Compound & Space group & Case & Theory & Remark & Static dielectric constant & experimental value \\
\hline
Cd3 Mg1 S2 Se1 Te1 & Amm2, #38 & - & DFT-PBEsol & doubtful & 10.5 & - \\
BeAg2GeS4 & I-4 & - & DFT-PBEsol & - & 10.2 & - \\
cubic K$_{2}$HfTeO$_{6}$ & Fm$\bar{3}$m & -2.4% uniaxial strain along [001] & DFT-r2SCAN & - & 15.8 & - \\
trigonal AsNO & P3$_{2}$ & - & DFT-PBEsol & - & 9.6 & - \\
Cs2PtCl2Br2 & Pmm2 & ε_biax = -2% in the (001) plane & DFT-r2SCAN & - & 4.6 & - \\
monoclinic Ag$_{2}$B$_{2}$SeTe$_{3}$ & C2 & +1.5% biaxial strain in the (001) plane & DFT-PBEsol & doubtful & 12.7 & - \\
monoclinic Li$_{2}$GaScO$_{4}$ & P2/m & - & DFT-r2SCAN & - & 20.7 & - \\
trigonal magnesium sulfide & P3m1 & - & DFT-r2SCAN & - & 6.3 & MgS (rock salt, Fm-3m): static permittivity = 11 \\
K3RbI4 & Cmmm & - & DFT-PBEsol & - & 5.5 & - \\
Ag3NbS4 & I-43m & - & DFT-r2SCAN & - & 26.3 & - \\
tetragonal AgCdAsS$_{4}$ & I$\bar{4}$ & on the lattice of AgZnAsS4 & DFT-PBEsol & - & 12.1 & - \\
tetragonal Rb$_{2}$CdF$_{2}$I$_{2}$ & I4/mmm & - & DFT-PBEsol & - & 8.4 & - \\
rhombohedral ScIn$_{2}$AlN$_{4}$ & R$\bar{3}$m & - & DFT-PBEsol & - & 38.1 & - \\
Na2RaSnSe4 & I-42m & - & DFT-PBEsol & - & 11.7 & - \\
tetragonal AgPN$_{2}$ & I$\bar{4}$2d & - & r²SCAN+D3(BJ)-ATM & - & 11.0 & - \\
AcAgOSe & P4/nmm & +1.5% biaxial strain in the (110) plane, other dimensions held & DFT-r2SCAN & - & 22.3 & - \\